Computed values

Within r²SCAN+D3(BJ), FeS (P4/nmm) (-2% uniaxial strain along [100]) is found to have a N(E) within ~0.2 eV of EF of 0.455 states/eV per atom, a mean magnitude of the group velocity on the Fermi surface of 3.560 10⁵ m/s, an E_strain of 1.502 meV/atom and a tension-positive uniaxial stress of -1.678 GPa.

ScZrSi2As2 (P4mm) was studied in WC, where its N(E) within ~0.2 eV of EF equals 0.522 states/eV per atom.

Within LDA, TaRh3 (P63/mmc) is found to have a N(E) within ~0.2 eV of EF of 0.606 states/eV per atom.

VPSe (Immm) was studied in r2SCAN, where its N(E) within ~0.2 eV of EF equals 0.375 states/eV per atom, its spin polarization around the Fermi energy equals 53.02 % and its largest atomic spin magnetic moment equals 0.910 μB.

MgFeF6 (R-3) was studied in PBEsol+U, where its N(E) within ~0.2 eV of EF equals 0.630 states/eV per atom, its spin polarization around the Fermi energy equals 100 % and its largest atomic spin magnetic moment equals 3.823 μB.

Within SOGGA, SrCuGe3 (I4mm) is found to have a N(E) within ~0.2 eV of EF of 0.228 states/eV per atom.

Sc4PSe3 (Pm-3m) (-1% biaxial strain in the (111) plane) was studied in HSE03 (remark: doubtful), where its N(E) within ~0.2 eV of EF equals 0.482 states/eV per atom.

Within SG4, rock-salt ZrC (uniaxial ε_[111] = +2%, ε⊥ = 0) is found to have a N(E) within ~0.2 eV of EF of 0.155 states/eV per atom, a mean magnitude of the group velocity on the Fermi surface of 5.354 10⁵ m/s, an E_strain of 6.808 meV/atom and a tension-positive uniaxial stress of 8.700 GPa.